(1 0 7) In2 Nb5 surface (I4/mmm); the study of adsorption in HSE06 (starting from r2SCAN's structures); adsorption energy E_ads of N at the HSE06 level: -2.83 eV